ZnSnN₂ (space group #29), (100) slab, 5.9-Å-thick slab
functional: r²SCAN
E_vac − E_VBM: 5.25 eV

HfTaNbC₃ (space group #44), (100) slab, 9.5-Å-thick slab
functional: r2SCAN+SOC
DOS near E_F (about ±0.2 eV): 0.304 states/eV per atom

MgPb (space group R-3m), (11-20) surface, 3.6 Å film
functional: GGA-PBE
WF: 3.99 eV

NbMoN2 (space group Pmm2), W substituting for Nb, 1 in 8
functional: PET-OMat-S (machine-learned potential)
substitution energy E_sub: 1.82 eV

Ca₂NF (space group #166), neutral calcium vacancy (VCa), 28-atom supercell, referenced to the pure elements
functional: PBE+D3(BJ)
remark: doubtful: it includes the strain energy of another functional's geometry
E_f: 4.93 eV

Ga₂AlSb₃ (space group #6)
functional: r²SCAN
calculated largest energy gap near the Fermi level: 0.685 eV
calculated HOMO-LUMO gap: 0.685 eV

C11b MoSi₂, (110) slab, 13.5-Å-thick slab
functional: GGA-PBEsol
WF: 4.25 eV
expt.: MoSi2 (I4/mmm): work function = 4.73 eV

HfPtSe4 (space group P-3m1)
functional: r2SCAN+D3(BJ)
length of lattice vector a: 3.722 Å
unit-cell edge length c: 11.70 Å

Ga₂InP₂As (space group #44), (010) slab, 18.0-Å-thick slab
functional: GGA-PBE
E_vac − E_VBM: 5.00 eV

MgZn₂O₃ (space group #44), (010) slab, 9.8-Å-thick slab
functional: RPBE+U
remark: doubtful: it includes the strain energy of another functional's geometry
surface energy: 0.79 J/m²

Ti₂Te₂P (space group #166), nanosheet, 1-layer
functional: optB88-vdW
DOS near E_F (about ±0.2 eV): 0.464 states/eV per atom

GaAl₄As₄Sb (space group #8), neutral aluminum vacancy (VAl) (site 2 of 4), 30-atom supercell, referenced to the pure elements
functional: SevenNet-0 (machine-learned potential)
E_f: 2.14 eV

SnSi₂CGe₂ (space group #156), bismuth substituting for germanium (BiGe) (next to 3 Si and 1 Sn), 1 out of 8
functional: LAK
remark: doubtful: it includes the strain energy of another functional's geometry
substitution energy E_sub: 2.25 eV

Li4AlTaO6 (space group Amm2), (010) surface, 15.5 Å film
functional: HSE06@PBE
electron affinity χ: 1.21 eV

pyrochlore Pb₂Ta₂O₇, fluorine substituting for oxygen (FO) (4-fold site), 1 out of 28
functional: GGA-PBE
length of lattice vector a: 10.82 Å
avg. dopant–NN distance (4 neighbors): 2.436 Å
relative change in volume per atom: 0.298 %

K2ClBr (space group R-3m), (11-20) surface, 9.0 Å film
functional: PBE+D3(BJ)
remark: doubtful: it includes the strain energy of another functional's geometry
surface energy: 0.34 J/m²